Simulation summary

Compound  Symmetry  System  Theory  Remark  Result
GeO8Si3  Fmm2  at 3 GPa  r2SCAN  -  effective mass of electrons 0.63 mₑ
PbPdS2  Imma  at 4 GPa  PBEsol  -  volume per atom 20 Å³ per atom
Al2LaLuO6  R32  +2.4% biaxial strain in the (0001) plane  r2SCAN  doubtful  energy relative to the unstrained structure 17.25 meV atom⁻¹
HfRu2Si2Sr  P4mm  -  r2SCAN  -  calculated band gap Eg 0.0 eV